{"formula": "MgZnO2", "sg": "P3m1", "case": "neutral Mg interstitial, 36-atom cell", "xc": "r²SCAN", "computed largest energy gap near the Fermi level [eV]": 1.557, "computed gap between the highest occupied and lowest unoccupied levels [eV]": 1.557, "experimental value": "Mg0.5Zn0.5O (alloy): band gap = 4.5 eV (film, metastable solid solution)"}
{"formula": "monoclinic Al₂In₂GaP₅", "sg": "Pm, No. 6", "case": "neutral vacant indium site (Va_{In}) (site 4 of 4), 40-atom supercell, referenced to the pure elements", "xc": "PBE", "E_f [eV]": 4.04}
{"formula": "gamma-CuBr", "case": "(110) surface, d_slab = 15.8 Å", "xc": "RPBE", "computed band gap [eV]": 1.32, "experimental value": "bulk CuBr (F-43m): band gap = 3.0 eV"}
{"formula": "monoclinic MgGe₃O₄", "sg": "P2₁/m, No. 11", "xc": "WC", "mean atomic volume [Å³/atom]": 13.3}
{"formula": "cubic LiRuZn₂", "sg": "Fm-3m, No. 225", "case": "neutral vacant zinc site (Va_{Zn}), 32-atom supercell, referenced to the pure elements", "xc": "SevenNet-0 (machine-learned potential)", "E_f [eV]": 1.90}
{"formula": "hexagonal Li₂Co₃NbO₈", "sg": "P6₃mc, No. 186", "case": "neutral vacant lithium site (Va_{Li}) (site 1 of 2), 28-atom host supercell", "xc": "PBE", "remark": "doubtful", "total magnetic moment per cell [μB]": 0.490, "largest atomic spin magnetic moment [μB]": 0.140}
{"formula": "fluorite CaF₂", "case": "(111) surface, d_slab = 15.9 Å", "xc": "HSE06@PBE", "ionization energy [eV]": 9.86, "experimental value": "CaF2 (Fm-3m): ionisation energy = 11.96 eV (printed as work function, Fermi energy plus half the gap)"}
{"formula": "monoclinic GeSn₂N₄", "sg": "P2₁/m, No. 11", "case": "(010) surface, d_slab = 5.0 Å", "xc": "SevenNet-l3i5 (machine-learned potential)", "surface energy per unit area [J m⁻²]": 1.52}
{"formula": "ferroelectric NaNO₂", "case": "fluorine dopant on an oxygen site (F_{O}), 1 out of 16", "xc": "LDA", "remark": "doubtful: it includes the strain energy of another functional's geometry", "substitution energy [eV]": 0.01}
{"formula": "HfO2", "sg": "P42/nmc", "case": "(100) surface, 10.8 Å film", "xc": "HSE06@PBE", "computed band gap [eV]": 5.54, "experimental value": "bulk HfO2 (amorphous): band gap = 5.7 eV (electron energy loss spectroscopy)"}
{"formula": "β-Mn2V2O7", "sg": "C2/m", "case": "(110) surface, 15.3 Å film", "xc": "PBE", "surface energy per unit area [J m⁻²]": 0.42}
{"formula": "hexagonal In₂SeS", "sg": "P6₃mc, No. 186", "case": "2D sheet, N = 2 layers", "xc": "rVV10", "remark": "doubtful", "CBM depth below vacuum [eV]": 5.32}